Calculated properties

Calculations on a C atom (bonded to H and 2 C) of intact adsorbed acetylacetone (enol) on amorphous HfO2 with 6.7 OH per nm² (coverage 0.84 per nm²) with PBEsol ΔSCF on r2SCAN+rVV10 geometries (remark: its lab check passed, but had no case like this; one small patch, and a learned potential made the glass) yield a C 1s core-electron binding energy (CEBE) from the adsorbate-free substrate's vacuum level on a scale anchored to one measured line of 289.66 eV. With r²SCAN, we obtain for an O atom (bonded to 1 In, 1 Ga and 2 Zn; 2.42 Å from the defect) at an O vacancy holding one H (charge -1; as H on metal; the missing O was bonded to 2 Ga and 1 Zn; nearest metals Ga at 1.8 Å, Zn at 2.0 Å, Ga at 2.8 Å, Zn at 3.1 Å and Zn at 3.6 Å) in underdense amorphous InGaZnO4 of density 5.24 g/cm³ (remark: not checked against measurements; a learned potential made the glass; it may ionize in a larger cell; metals trap two of the electrons, and in HSE06 such forms are almost never as stable as charge +1; without the cell's charged background, about 0.2 eV higher per unit of positive charge; with the core hole its sign may differ) an initial-state ΔBE(O 1s) vs. the O mean in the defect-free film of 0.19 eV and a change in the atom's initial-state O 1s binding energy on introducing the defect of 0.08 eV. Calculations on TlCu4S3 (P4/mmm) (cell and coordinates from the r²SCAN meta-GGA) with HSE06 + Boltzmann transport with a constant mean free path (remark: not checked against measurements) yield a three-axis average of the transverse orbital MR at a field-mean free path product of 100 T nm of 1.4 %, a three-axis average of the transverse orbital MR at a field-mean free path product of 1000 T nm of 49 %, a three-axis-averaged longitudinal orbital magnetoresistance at Bλ = 100 T·nm of 0.73 % and a three-axis-averaged longitudinal orbital magnetoresistance at Bλ = 1000 T·nm of 15 %. Calculations on a Mg substitutional in silicon-I (total magnetization (μB): 3 for q = +1, 2 for q = 0) with r²SCAN (remark: the spin is unsure; one charge would lose its carrier to a band; such values missed their lab check) yield a PL band width W(0 K) for electron capture by the +1 state of 0.09 eV.